Simulation summary

1. CdZnO2 (I-42d), ion: O, by: vacancy, directions: 3: a learned potential (on structures that it relaxed and DFT didn't) migration barrier for O by vacancies in all three directions, by a learned potential 0.89 eV
2. perovskite KTO, ion: O, by: vacancy, directions: 3: a learned potential (on structures that it relaxed and DFT didn't) migration barrier for O by vacancies in all three directions, by a learned potential 0.98 eV
3. scheelite-type LuVO4 (I41/a), ion: O, by: vacancy, directions: 3: a learned potential (on structures that it relaxed and DFT didn't) migration barrier for O by vacancies in all three directions, by a learned potential 1.12 eV
4. A-lanthana, ion: O, by: vacancy, directions: 3: a learned potential (on structures that it relaxed and DFT didn't) migration barrier for O by vacancies in all three directions, by a learned potential 0.90 eV
5. Bi2Ti2O7 (I-42d), ion: O, by: vacancy, directions: 3: a learned potential (on structures that it relaxed and DFT didn't) migration barrier for O by vacancies in all three directions, by a learned potential 2.12 eV
6. LiSr3VO6 (R-3c), ion: O, by: vacancy, directions: 3: a learned potential (on structures that it relaxed and DFT didn't) migration barrier for O by vacancies in all three directions, by a learned potential 0.73 eV